Calculated properties

We ran r2SCAN+U shifted to the HSE06 gap on V6O11F (Pm) and found that its refractive index at long wavelengths is 3.05, its electronic permittivity is 9.30, its refractive index at 589 nm is 2.39, its birefringence at long wavelengths is 0.656, its birefringence at 589 nm is 0.610 and its onset of direct absorption at 1 per μm is 1.33 eV.
We ran r²SCAN on Au6MgY5 (#71) and found that its mean Bader charge (Y) is 1.75 e, its mean Bader charge (Mg) is 1.52 e and its mean Bader charge (Au) is -1.71 e.
We ran r²SCAN on pyrochlore Zr2Pu2O7 and found that its sizes of spin moments (with spin-orbit coupling, Pu) is 4.22 μB and its net spin moment (with spin-orbit coupling) is 9.72 μB per formula unit.
We ran r2SCAN+U+rVV10 on Cs3MgMn2Cl9 (R3m) and found that its formation energy is -2.08 eV/atom.
We ran r²SCAN on Pd2BaGe (#166) and found that its absorption of a small sphere in water (400 to 700 nm) is 32 μm²/μm³ and its absorption of a small sphere in water (700 to 1350 nm) is 5.5 μm²/μm³.
We ran r²SCAN on dysprosium disulfide (DyS2) (#129) and found that its permittivity at 633 nm (ε1) is -0.45 and its permittivity at 633 nm (ε2) is 1.3.
We ran r2SCAN+rVV10 on C8H14N2O5 (#9) and found that its electrons per atom (filled shells, N 2p) is 3.9 and its band centre from the valence band top (filled shells, N 2p) is -5.12 eV.
When InK3C12O12F18 (#147) is calculated with r2SCAN with spin–orbit coupling, the valence spin splitting is 0.00 meV, the valence spin splitting coefficient α is 0.00 eV Å, the conduction spin splitting is 0.00 meV and the conduction spin splitting coefficient α is 0.00 eV Å.
When NaRaCuF6 (P312) is calculated with HSE06, the theoretical least direct gap is 4.22 eV and the theoretical band gap with spin-orbit coupling is 4.16 eV.
When Sn2Ag6Mg (#136) is calculated with r²SCAN, the interband ε2 (3 eV) is 9.6 and the interband ε2 (5 eV) is 3.5.
When CoNi5Se8 (#216) is calculated with r²SCAN, the mean Bader charge (Ni) is 0.53 e, the mean Bader charge (Co) is 0.62 e and the mean Bader charge (Se) is -0.41 e.
We ran r²SCAN on Al3RhNi2Zr3 (#189) and found that its electrons per atom (filled shells, Al 3p) is 2.3 and its band centre from the Fermi level (filled shells, Al 3p) is -2.86 eV.
When CuFe2Cl8 (C2/m) is calculated with r2SCAN+U+rVV10, the density is 2.81 g/cm³.
We ran r2SCAN+U+rVV10 on Ag5NiCl12 (C2/m) and found that its magnetisation is 0.028 T.
We ran r²SCAN on HgAg2SF2 (#63) and found that its mean Bader charge (Ag) is 0.60 e, its mean Bader charge (Hg) is 0.79 e, its mean Bader charge (S) is -0.48 e and its mean Bader charge (F) is -0.75 e.
We ran r²SCAN on BaAu4Al4 (P42/nmc) and found that its interband ε2 (3 eV) is 12 and its interband ε2 (5 eV) is 4.2.
We ran r²SCAN on MgCu2AsSe4 (#121) and found that its states at the Fermi level is 0.42 per eV per atom.
When PdBa (#62) is calculated with r²SCAN, the wavelength (dip in reflectance) is 420 nm and the reflectance (dip in reflectance) is 39 %.
When PdIrLa3 (#12) is calculated with r²SCAN, the interband ε2 (0.5 eV) is 57, the interband ε2 (0.75 eV) is 41, the interband ε2 (1 eV) is 35, the interband ε2 (1.25 eV) is 25, the interband ε2 (1.5 eV) is 19 and the interband ε2 (2 eV) is 13.
When C17H16ClCuN3O2 (#4) is calculated with r2SCAN+rVV10, the electron mass (along a) is 36 m_e.
When Rh2NiMn (#123) is calculated with r²SCAN, the log moment slope with log volume is 0.71 and the hydrostatic bulk modulus is 209 GPa.
When C7H4CdN4O3 (#14) is calculated with r2SCAN+rVV10 shifted to the HSE06 gap, the refractive index at 589 nm (at 29° from a) is 1.63, the refractive index at 589 nm (along b) is 1.88 and the refractive index at 589 nm (at 48° from c) is 2.06.
When AlRh5Ca2B2 (#127) is calculated with r²SCAN, the mean Bader charge (Ca) is 1.30 e, the mean Bader charge (Rh) is -0.80 e, the mean Bader charge (Al) is 1.59 e and the mean Bader charge (B) is -0.09 e.
We ran r²SCAN on Ir9MnCr2 (#2) and found that its states at Fermi level with spin-orbit coupling is 0.77 per eV per atom and its cohesive energy with spin-orbit coupling is 5.80 eV/atom.